{"compound": "wurtzite AlN", "space_group": "P63mc", "system": "Be on Al's site next to interstitial H, net spin 1 μB at charge -1 and 0 μB at charge -2", "method": "HISS", "remark": "one charge is never the lowest (negative U); the pair isn't bound at some charges; such barriers missed their lab check, and real ones can be far lower", "height of the crossing point above the initial-state minimum in the configuration coordinate diagram, electron capture at q = -1 [eV]": 0.29, "Marcus barrier for conduction-band electron capture by the -1 charge state [eV]": 0.44, "Marcus barrier height for hole trapping at the defect with charge -2 [eV]": 0.47}